First-principles data

SevenNet-l3i5 (machine-learned potential) run on La5YO9 [Cm], neutral vacancy on the oxygen sublattice (site 4 of 9), 45-atom cell, from the pure elements finished: E_f = 6.02 eV
PET-OMAD-S (machine-learned potential) run on ordered GeTe0.25Se0.75 [R3m], neutral vacancy on the germanium sublattice (3-fold site), 32-atom cell, from the pure elements finished: E_f = 0.14 eV
r2SCAN meta-GGA run on HfZrGeTiO8 [I-4], neutral antisite zirconium on the germanium sublattice, 60-atom cell, from the pure elements finished: E_f = -4.68 eV
PET-MAD-S 1.6 (machine-learned potential) run on NbMo3S5Se3 [P3m1], neutral vacancy on the selenium sublattice (site 1 of 3), 36-atom cell, from the pure elements (remark: doubtful: it includes the strain energy of another functional's geometry) finished: E_f = 2.38 eV